Simulation summary

compound  symmetry  case  theory  remark  result
ordered Mg0.5Zn0.5Se  P-4m2, tetragonal  P_i center, an ordered alloy, in the growth that favours it most, with chemical potentials relative to the elements of 0 eV for P  r2SCAN+rVV10 with HSE06 band edges  a lower state may be missing; the guest may have taken a host atom's site; an unsure finite-size correction; not checked against measurements  formation energy in the +3 charge state with the Fermi level at the valence band maximum 0.70 eV
Si(111) bearing one H per top Si atom, following adsorption of 1.7 HCl per nm²  -  reaction HCl(g) → HCl(surface, split or whole), 1.15 nm² cell  (RPA+rSE)@PBEsol//r2SCAN+rVV10  r2SCAN+rVV10 missed its lab check on metals; a rebuilt layer, which a real surface needn't reach  average ΔE of reaction over the coverage range from zero to the present coverage -0.55 eV